{"compound": "AuIn₃La₃Pt₂", "space_group": "P-62m, #189", "method": "HSE06", "density of states within about 0.4 eV of the Fermi level [states/eV per atom]": 0.514}
{"compound": "La₂Pt₃ScSi₄", "space_group": "P-4m2, #115", "system": "neutral point defect Ptᵢ, 30-atom simulation cell", "method": "optB88-vdW", "density of states within about 0.4 eV of the Fermi level [states/eV per atom]": 0.426}
{"compound": "AuBi₃Pd₁₂", "space_group": "P4/mmm, #123", "method": "BEEF-vdW", "density of states within about 0.4 eV of the Fermi level [states/eV per atom]": 0.568}
{"compound": "ordered In₀.₆₂₅Ga₀.₃₇₅Te", "space_group": "I4/mmm, #139", "system": "neutral point defect V_Te (next to 1 Ga and 5 In), 32-atom simulation cell", "method": "MS-B86bl", "density of states within about 0.4 eV of the Fermi level [states/eV per atom]": 0.408}
{"compound": "HfZrS3Te", "space_group": "P-3m1", "system": "neutral Zr vacancy, 36-atom cell", "method": "r2SCAN+D3(BJ)", "density of states within about 0.4 eV of the Fermi level [states/eV per atom]": 0.145}
{"compound": "In₅Ni₂Zr", "space_group": "C2/m, #12", "system": "point defect Co_Ni, 1 in every 8 substituted", "method": "LDA", "density of states within about 0.4 eV of the Fermi level [states/eV per atom]": 0.434}
{"compound": "MgSc4PtCu2", "space_group": "R-3m", "system": "neutral Cu vacancy, 32-atom cell", "method": "optB88-vdW", "density of states within about 0.4 eV of the Fermi level [states/eV per atom]": 0.863}
{"compound": "Sc4Pt3Ag", "space_group": "R-3m", "system": "neutral H interstitial, 32-atom cell", "method": "HSE06", "density of states within about 0.4 eV of the Fermi level [states/eV per atom]": 0.463}
{"compound": "La₂Mg₄PdPt", "space_group": "Amm2, #38", "method": "LAK", "density of states within about 0.4 eV of the Fermi level [states/eV per atom]": 0.512}
{"compound": "cubic perovskite FeO₃Sr", "space_group": "Pm-3m, #221", "method": "PBEsol", "density of states within about 0.4 eV of the Fermi level [states/eV per atom]": 0.243, "spin polarisation near the Fermi level [%]": -34.64, "largest spin moment on one atom [μB]": 2.658, "expt.": "ordered moment = 2.7 μB (perovskite, for Fe, 77 K, helical spin structure)"}
{"compound": "Co₂FeHf₃", "space_group": "P-3m1, #164", "system": "neutral point defect Fe_Hf (next to 7 Co and 1 Fe), 36-atom simulation cell", "method": "BEEF-vdW", "density of states within about 0.4 eV of the Fermi level [states/eV per atom]": 0.675, "spin polarisation near the Fermi level [%]": 17.96, "net spin moment of the cell [μB]": 15.85, "largest spin moment on one atom [μB]": 2.978}
{"compound": "spinel Fe₂MnO₄", "system": "point defect Pt_Fe, 1 in every 8 substituted", "method": "PBEsol", "density of states within about 0.4 eV of the Fermi level [states/eV per atom]": 0.679, "spin polarisation near the Fermi level [%]": -44.00, "net spin moment of the cell [μB]": 33.24, "largest spin moment on one atom [μB]": 3.786}
{"compound": "cubic perovskite BaNbO3", "space_group": "Pm-3m", "system": "Ta substituting for Nb, 1 in 7", "method": "LDA", "density of states within about 0.4 eV of the Fermi level [states/eV per atom]": 0.243}
{"compound": "NbS₃SeW", "space_group": "P1, #1", "method": "HSE06+D3(BJ)", "density of states within about 0.4 eV of the Fermi level [states/eV per atom]": 0.284}
{"compound": "AuMgSb", "space_group": "I-4m2, #119", "system": "point defect Si_Sb, (001)-oriented, in-plane biaxial strain of -2%, 1 of 8 sites doped", "method": "PBEsol", "density of states within about 0.4 eV of the Fermi level [states/eV per atom]": 0.135}
{"compound": "SrCaGaSi", "space_group": "Amm2", "system": "La substituting for Ca, 1 in 7", "method": "PBEsol", "remark": "doubtful: it relaxed to a cell whose proportions differ from the given one's by over 8%", "density of states within about 0.4 eV of the Fermi level [states/eV per atom]": 0.474}
{"compound": "AsCZr₃", "space_group": "Cmcm, #63", "system": "point defect Al_As, 1 in every 6 substituted", "method": "optPBE-vdW", "density of states within about 0.4 eV of the Fermi level [states/eV per atom]": 0.533}
{"compound": "BaPt4Pd8", "space_group": "C2/m", "system": "neutral Ar interstitial, 26-atom cell", "method": "r2SCAN+SOC", "density of states within about 0.4 eV of the Fermi level [states/eV per atom]": 1.033}
{"compound": "Hf₂NbS₃Te₃", "space_group": "P3m1, #156", "system": "neutral point defect V_Hf (next to 6 S), 36-atom simulation cell", "method": "HSE12", "density of states within about 0.4 eV of the Fermi level [states/eV per atom]": 0.448}
{"compound": "Al₂MnV", "space_group": "P4/mmm, #123", "system": "point defect Re_Mn, 1 in every 8 substituted", "method": "PBEsol", "density of states within about 0.4 eV of the Fermi level [states/eV per atom]": 0.720, "spin polarisation near the Fermi level [%]": -2.05, "net spin moment of the cell [μB]": 18.01, "largest spin moment on one atom [μB]": 2.470}
{"compound": "P₂SbSn₄", "space_group": "R-3m, #166", "system": "point defect Al_Sn (6-fold site), 1 in every 16 substituted", "method": "r2SCAN", "density of states within about 0.4 eV of the Fermi level [states/eV per atom]": 0.340}
{"compound": "Al₈Ir₂Rh", "space_group": "Immm, #71", "method": "LDA", "density of states within about 0.4 eV of the Fermi level [states/eV per atom]": 0.263}
{"compound": "Ni₉Ti₂Zr", "space_group": "R-3m, #166", "method": "PBEsol", "density of states within about 0.4 eV of the Fermi level [states/eV per atom]": 0.324}
{"compound": "Cu₈Pd", "space_group": "I4/mmm, #139", "method": "r2SCAN+rVV10", "density of states within about 0.4 eV of the Fermi level [states/eV per atom]": 0.282}
{"compound": "AuBiPdPt", "space_group": "F-43m, #216", "system": "neutral point defect V_Au, 32-atom simulation cell", "method": "TM", "density of states within about 0.4 eV of the Fermi level [states/eV per atom]": 0.423}
{"compound": "AlC₂Zr₃ MAX phase", "system": "point defect Mg_Al, 1 in every 6 substituted", "method": "HSE06", "density of states within about 0.4 eV of the Fermi level [states/eV per atom]": 0.274}
{"compound": "ScNi6Si6", "space_group": "P6/mmm", "system": "Pt substituting for Ni, 5.56% Pt", "method": "HSE06", "remark": "doubtful: the cells may differ in a second way, such as a distortion that only some of them made, so their differences needn't come from the stated change", "density of states within about 0.4 eV of the Fermi level [states/eV per atom]": 0.321}
{"compound": "STi", "space_group": "P-6m2, #187", "method": "BLYP", "density of states within about 0.4 eV of the Fermi level [states/eV per atom]": 0.409}
{"compound": "AgCa₂In₈", "space_group": "P4/mmm, #123", "method": "HISS", "density of states within about 0.4 eV of the Fermi level [states/eV per atom]": 0.354}
{"compound": "YbRu2P2", "space_group": "I4/mmm", "system": "neutral P vacancy, 25-atom cell", "method": "HSE06", "density of states within about 0.4 eV of the Fermi level [states/eV per atom]": 0.405}
{"compound": "Au₂MgSc₃", "space_group": "Pmc2₁, #26", "system": "point defect In_Mg, 1 in every 4 substituted", "method": "mBEEF", "density of states within about 0.4 eV of the Fermi level [states/eV per atom]": 0.632}
{"compound": "Si₂Ti₂W", "space_group": "P4/mbm, #127", "system": "neutral point defect V_Ti, 30-atom simulation cell", "method": "HSE06", "density of states within about 0.4 eV of the Fermi level [states/eV per atom]": 0.345}